Simulation summary

formula, space group, theory, B0 [GPa]
Ba2 Br1 P1, R-3m, SevenNet-l3i5 (machine-learned potential), 24